Computed values

tungsten molybdenum telluride WMoTe4 (space group P-3m1), ε_biax = +0.75% in the (0001) plane | rev-vdW-DF2 | strain energy 1.262 meV per atom | mean in-plane stress σ∥ (positive = tensile) 1.108 GPa
cubic PbTiO3, relaxed from Pm-3m | WC (remark: doubtful: it includes the strain energy of another functional's geometry) | relative energy vs. the P4mm polymorph -5.45 meV per atom
lead titanium hafnium oxide Pb2TiHfO6 (space group P4/mmm) | DFT-r2SCAN | a 4.049 Å | lattice constant c 8.017 Å | density 9.310 g/cm^3 | average nearest-neighbor distance ⟨dNN⟩ 2.145 Å | minimum first-shell distance around O 1.921 Å | distance from O to its farthest first-shell neighbor 2.088 Å
Zn4SSe2Te (space group Ama2) | DFT-PBE | V/N 24.1 Å^3/atom
NaSr2SiCl (space group P4mm) | r2SCAN+D3(BJ) | D(E) averaged from about 0.2 eV below to about 0.2 eV above EF 0.228 states/eV per atom
indium gallium telluride In5Ga3Te8 (space group C2), ε_biax = +1.6% in the (100) plane | HSE06@PBE | calculated smallest direct gap 0.874 eV
SnGeSeTe (space group Pmn21), (010) biaxial strain, ε∥ = +3%, ε⊥ = 0 | rev-vdW-DF2 | average nearest-neighbor distance ⟨dNN⟩ 2.766 Å | minimum first-shell distance around Sn 2.761 Å | distance from Sn to its farthest first-shell neighbor 2.868 Å
Ga2AlPAs2 (space group C2) | HSE06@PBE | calculated band gap 2.06 eV
tungsten cobalt platinum silicide W8CoPtSi2 (space group P422) | DFT (LDA) | calculated band gap 0.00 eV
A15 V3Ge (space group Pm-3n) | DFT-r2SCAN | D(E) averaged from about 0.2 eV below to about 0.2 eV above EF 1.336 states/eV per atom
PbSnSSe (space group Pmm2), (001) biaxial strain, ε∥ = -2.25%, ε⊥ = 0 | DFT-PBE | strain energy 11.00 meV per atom | mean in-plane stress σ∥ (positive = tensile) -2.768 GPa
rock-salt ZrN (space group Fm-3m), -1.2% biaxial strain in the (001) plane | PET-MAD-S 1.6 (machine-learned potential) | min. optical phonon freq. at Γ (imag. as negative) 467.0 cm^-1
CoPt2Ni (space group Cmmm), -0.75% biaxial strain in the (100) plane | DFT-PBEsol (remark: not the ground state) | magnetic moment 0.00 Bohr magnetons per atom
K3NaSe2O6 (space group P-3) | optB88-vdW | reciprocal of the direction-averaged inverse hole effective mass 2.255 m₀
SiCO4 (space group P2), (001) biaxial strain, ε∥ = +4.5%, ε⊥ = 0 | DFT-PBEsol | calculated band gap 5.83 eV
barium lead titanium oxide BaPbTi2O6 (space group Pmm2) | MACE-MPA-0 (machine-learned potential) (remark: doubtful: it relaxed to a cell whose proportions differ from the given one's by over 8%) | V/N 13.9 Å^3/atom
Hf-Nb-Ta-Mo compound HfNbTa2Mo4 (space group P4/mmm) | DFT-PBEsol | enthalpy of formation -0.12 eV per atom
K2LiVS4 (space group Fddd), +2% biaxial strain in the (001) plane | DFT-PBEsol | V/N 25.6 Å^3/atom
BrF3 (space group Cmc21), +3% [001] uniaxial strain, lateral dimensions fixed | PBEsol+D3 | conduction-band effective mass 1.69 m₀
Ni2InAl (space group P4/mmm) | DFT-PBE | enthalpy of formation -0.30 eV per atom
LuInO3 (space group C2/m) | HSE06@PBE | calculated smallest direct gap 4.282 eV
rutile-type CaBr2 (space group P42/mnm), +2% uniaxial strain along [110] | rSCAN | reciprocal of the direction-averaged inverse hole effective mass 1.642 m₀
TiO2-II (space group Pbcn), -0.8% uniaxial strain along [001] | DFT-PBEsol | static dielectric constant κ 61.9 [experimental value: unstrained TiO2 (tetragonal): static permittivity = 100 (at 1 MHz)]
CaZn3O4 (space group Amm2) | DFT-r2SCAN | calculated band gap 1.65 eV